DFT results

Within PBEsol, a Hf3C2As2(0001) slab (R-3m, rhombohedral) is found to have a vacuum work function of 5.55 eV.

a HfPd(010) slab (Cmcm, orthorhombic) was studied in r2SCAN, where its vacuum work function equals 4.06 eV.

Within r2SCAN, a Zr2AgH3(103) slab (P4/nmm, tetragonal) is found to have a vacuum work function of 3.98 eV.

The (20-21) surface of ScGa2Al (P-3m1) was studied in r2SCAN, where its vacuum work function equals 4.28 eV.

Within r2SCAN, the (01-12) surface of TaFeIr2Al2 (P-3m1) is found to have a vacuum work function of 4.76 eV.

Within r2SCAN, a Ni3Al2Si3(115) slab (P4/nmm, tetragonal) (spin-unpolarized) is found to have a vacuum work function of 4.82 eV.

Within r2SCAN, a TaNbC2(001) slab (I41/amd, tetragonal) is found to have a vacuum work function of 3.62 eV.

Within r2SCAN, a Ca5Ga19Si(100) slab (I4, tetragonal) is found to have a vacuum work function of 3.72 eV.